We ran DFT-r2SCAN on monoclinic Y3Pt2Si4 in No. 12 and found that its CIELAB lightness L* is 73, its a* is 4, its CIE b* is 12 and its chroma in the CIE L*a*b* colour space is 13.
We ran DFT-r2SCAN on tetragonal Sm4Co3Ga16 in No. 123 and found that its CIELAB lightness L* is 80, its a* is 0.00, its CIE b* is 0.00 and its chroma in the CIE L*a*b* colour space is 0.00.
We ran DFT-r2SCAN on trigonal HfZrS in No. 156 and found that its CIELAB lightness L* is 76, its a* is -8, its CIE b* is 2 and its chroma in the CIE L*a*b* colour space is 8.
We ran DFT-r2SCAN on Cu4ScSe4 in I-42m and found that its CIELAB lightness L* is 56, its a* is 0.00, its CIE b* is -12 and its chroma in the CIE L*a*b* colour space is 12.
When monoclinic PdAg2Au3 in No. 11 is calculated with DFT-r2SCAN, the CIELAB lightness L* is 82, the a* is 1, the CIE b* is 9 and the chroma in the CIE L*a*b* colour space is 9.
When triclinic AuAsTe in No. 2 is calculated with r²SCAN+rVV10, the CIELAB lightness L* is 74, the a* is 2, the CIE b* is -1 and the chroma in the CIE L*a*b* colour space is 2.
We ran DFT-r2SCAN on tetragonal BaAu2GaSn in No. 129 and found that its CIELAB lightness L* is 83, its a* is 0.00, its CIE b* is 4 and its chroma in the CIE L*a*b* colour space is 4.
We ran DFT-r2SCAN on NaSi6 in Cmcm and found that its CIELAB lightness L* is 64, its a* is -1, its CIE b* is -12 and its chroma in the CIE L*a*b* colour space is 12.
When tetragonal ordered Sr0.5Ca0.5Pd in No. 123 is calculated with DFT-r2SCAN, the CIELAB lightness L* is 83, the a* is -1, the CIE b* is 14 and the chroma in the CIE L*a*b* colour space is 14.
When hexagonal YbGa2 in No. 191 is calculated with DFT-r2SCAN, the CIELAB lightness L* is 80, the a* is -6, the CIE b* is 0.00 and the chroma in the CIE L*a*b* colour space is 6.
When tetragonal ErCoGa5 in No. 123 is calculated with DFT-r2SCAN, the CIELAB lightness L* is 78, the a* is 0.00, the CIE b* is -8 and the chroma in the CIE L*a*b* colour space is 8.
We ran DFT-r2SCAN on Hf3CBi in Cmcm and found that its CIELAB lightness L* is 73, its a* is 3, its CIE b* is 6 and its chroma in the CIE L*a*b* colour space is 7.
We ran DFT-r2SCAN on rhombohedral Sr2Cu12Zn5 in No. 166 and found that its CIELAB lightness L* is 88, its a* is 3, its CIE b* is 8 and its chroma in the CIE L*a*b* colour space is 9.
When orthorhombic NiRh6Ir5 in No. 65 is calculated with DFT-r2SCAN, the CIELAB lightness L* is 91, the a* is -1, the CIE b* is 2 and the chroma in the CIE L*a*b* colour space is 2.
When orthorhombic BaPdPtIn5 in No. 44 is calculated with DFT-r2SCAN, the CIELAB lightness L* is 84, the a* is -1, the CIE b* is 6 and the chroma in the CIE L*a*b* colour space is 6.
We ran DFT-r2SCAN on rhombohedral La6Rh2IrN in No. 146 and found that its CIELAB lightness L* is 73, its a* is 0.00, its CIE b* is 0.00 and its chroma in the CIE L*a*b* colour space is 0.00.